cesium sodium nickel oxide CsNaNiO2 [C2/m, no. 12] by PBE+U → net moment 0.00 μB/atom
manganese zinc aluminum telluride MnZnAl4Te8 [C2, no. 5], +0.5% biaxial strain parallel to (001) by GGA-PBEsol → net moment 0.36 μB/atom